Computed values

AuGaS2 in P3m1 by DFT (PBE) → density 6.160 g/cm³, mean distance to the nearest neighbour 2.304 Å, lattice constant a 3.927 Å, lattice constant c 6.678 Å, mean distance from the S site to its 4 nearest neighbours 2.446 Å
W3MoS2Se6 in Pm, +4.5% uniaxial strain along [010] by PBE+D3(BJ) → lattice constant a 5.564 Å, lattice constant b 3.390 Å, lattice constant c 12.54 Å, density 8.322 g/cm³, mean distance to the nearest neighbour 2.464 Å, shortest distance from Mo to its first shell of neighbours 2.398 Å
GeSe2, sheet by SCAN → calculated band gap 0.97 eV
strontium indium aluminum oxide SrInAlO4 in R3m by MACE-MPA-0 (machine-learned potential) → formation energy -2.40 eV/atom
hafnium niobium carbide HfNb2C3 in C2/m by SevenNet-l3i5 (machine-learned potential) → volume 11.8 Å³/atom
CeAsS in P4/nmm by DFT (PBE) → density of states within about 0.2 eV of the Fermi level 1.790 states/eV per atom, spin polarisation near the Fermi level 82.27 %, largest spin moment on one atom 0.631 μB
Sc2CoSiAs4 in P-6m2 by PET-OMat-S (machine-learned potential) → lowest optical phonon at the zone centre (negative if imaginary) -146.8 cm⁻¹
Zr3Ti4N7 in R3m, +3% uniaxial strain along [0001] by DFT (PBE) → calculated band gap 0.00 eV